Simulation summary

Crystal & Symmetry & Method & Remark & Heat of formation [eV per atom] & measured \\
\hline
CaAg3Ga3 & P2_1/m & r2SCAN & doubtful: it includes the strain energy of another functional's geometry & -0.22 & - \\
BaRhPd2Ga4 & R-3m & GAM & doubtful: it includes the strain energy of another functional's geometry & -0.62 & - \\
MnCu2Ga & Fm-3m & r2SCAN & doubtful: it includes the strain energy of another functional's geometry & -0.14 & - \\
Mo3VSe7Te & P3m1 & LDA & doubtful & -0.67 & - \\
MgCd2Se3 & P-3m1 & HSE06 & - & -0.86 & - \\
NbRh & Pmma & r2SCAN & - & -0.45 & - \\
Ba3O & Cmme & PBEsol & - & -1.21 & - \\
γ-indium monoselenide & - & PET-MAD-S 1.6+D3(BJ) (machine-learned potential) & - & -0.67 & formation enthalpy = -118 kJ/mol (rhombohedral, 298 K) \\
V11Cr & Cmmm & HSE06 & doubtful: it includes the strain energy of another functional's geometry & 0.08 & - \\
Rb2MgZnAu2Te4 & C222 & BLYP+D3(BJ) & doubtful: it includes the strain energy of another functional's geometry & -0.60 & - \\
HfTi3Rh4Si4 & Pm & PET-OMat-S (machine-learned potential) & - & -1.00 & - \\
Pd6NiAl2 & Fmmm & SOGGA & doubtful: it includes the strain energy of another functional's geometry & -0.55 & - \\